When Si_{Sn} (site 2 of 2) in SnF₃ (space group Fm3̄m) (1 of 8 replaced) is calculated with HSE, the computed largest gap near EF is 3.194 eV and the computed gap between the highest occupied and lowest unoccupied levels is 3.194 eV. When Zr₅Pb₃ (space group P6₃/mcm) is calculated with LDA, the mean density of states in a window of roughly ±0.4 eV centred on EF is 0.739 states/eV per atom. We ran r2SCAN+D3(BJ) on KLi₂F₃ (space group I4/mmm) and found that its effective mass of electrons is 0.62 m0. We ran LDA on the (110) surface of Tl₂Pd₃Se₄ (space group Fmmm) (10.8 Å thick layer) and found that its electron affinity (EA) is 4.98 eV. When neutral V_{S} (site 3 of 4) in ordered SnSSe₀.₇₅Te₀.₂₅ (space group Pm) (24-atom simulation cell, with respect to the elemental phases) is calculated with HSE06+D3(BJ) (remark: doubtful: it includes the strain energy of another functional's geometry), the formation energy is 1.80 eV. When Ba₂PdAu₃Zn₄ (space group P4̄m2) is calculated with BEEF-vdW, the mean density of states in a window of roughly ±0.4 eV centred on EF is 0.460 states/eV per atom. We ran GGA-PBEsol on the (100) surface of Ba₂GaSe (space group Cmcm) (9.4 Å thick layer) and found that its mean density of states in a window of roughly ±0.2 eV centred on EF is 0.709 states/eV per atom. We ran optB88-vdW on the (100) surface of Zr₂FeSi₂ (space group P4/mbm) (12.3 Å thick layer) and found that its electron work function is 3.61 eV. When a (112̄0)-oriented film of iridium monoboride (IrB) (thickness: approx. 14 Å) is calculated with HSE, the electron work function is 5.43 eV. We ran GGA-PBEsol on the (112̄0) surface of ordered Cd₀.₄Zn₀.₆Se (space group R3m) (6.1 Å thick layer) and found that its ionization potential (IP) is 5.66 eV. When Se_{Br} (next to 1 Fe) in Cs₃FeBr₅ (space group I4/mcm) (1 of 20 replaced) is calculated with GGA-PBEsol, the substitution energy E_sub is 1.20 eV. When the (110) surface of Fe₅CoNi₄ (space group P4/mmm) (7.0 Å thick layer) is calculated with HSE, the mean density of states in a window of roughly ±0.2 eV centred on EF is 0.272 states/eV per atom, the degree of spin polarisation around EF is -15.13 % and the maximum local spin moment is 3.414 μ_B.